First-principles data

crystal, space group, functional, result
PdAg3, #59, r2SCAN, average interband dielectric loss factor ε″ over the 800–2500 nm band 8.6
RbNaTl2Cl8, #82, r²SCAN+rVV10, density-of-states mass of conduction electrons 0.62 m0; electron effective density of states (Nc) at room temperature 1.2e+19 per cm³; energy difference between the first and second conduction bands 0.80 eV; effective mass (holes) 6.5 m0; density-of-states mass md* for holes 12 m0; effective density of states at the valence band edge at room temperature 1.1e+21 per cm³